{"formula": "O₂ on C₂H₅/Ru(101̄5) at a precoverage of 5.9 C₂H₅/nm²", "case": "A = 1.35 nm²", "xc": "rev-vdW-DF2", "remark": "this method missed its lab check on clean surfaces; it may split as it lands; an adsorbed state may be short-lived; the layer has a lower arrangement that the search missed; the search may have missed a lower arrangement of the layer", "change in adsorption energy from the clean surface (positive if weaker) [eV]": 0.73}
{"formula": "H2 adsorbed on Mo(321) precovered with 16.2 Si per nm²", "case": "1.11 nm² cell", "xc": "RPBE//rev-vdW-DF2", "remark": "the same calculation in rev-vdW-DF2 missed its lab check on clean surfaces; it may split as it lands; it binds differently on the clean surface", "change in adsorption energy from the clean surface (positive if weaker) [eV]": 0.31}
{"formula": "Rh(CH₂CHCH₂)₃ on CH₂CHCH₂/Rh(111) at a precoverage of 3.2 CH₂CHCH₂/nm²", "case": "A = 1.57 nm²", "xc": "r2SCAN+rVV10//rev-vdW-DF2", "remark": "the same calculation in rev-vdW-DF2 missed its lab check on clean surfaces; it may split as it lands; the slab's lower magnetic state isn't used; it binds differently on the clean surface", "change in adsorption energy from the clean surface (positive if weaker) [eV]": 1.10}
{"formula": "AlH3(N(CH3)3) adsorbed on Al/Ni-terminated NiAl(110) precovered with 3.7 (Cp) per nm²", "case": "A = 1.64 nm²", "xc": "optB88-vdW//rev-vdW-DF2", "remark": "the same calculation in rev-vdW-DF2 missed its lab check on clean surfaces; the clean surface's cell may differ in width", "change in adsorption energy from the clean surface (positive if weaker) [eV]": 0.84}
{"formula": "Ir(acac)3 adsorbed on Ir(111) precovered with 3.7 NH per nm²", "case": "1.61 nm² cell, acac: acetylacetonate", "xc": "optB88-vdW//rev-vdW-DF2", "remark": "the same calculation in rev-vdW-DF2 missed its lab check on clean surfaces; the search may have missed a lower arrangement of the layer; it binds differently on the clean surface", "change in adsorption energy from the clean surface (positive if weaker) [eV]": 0.74}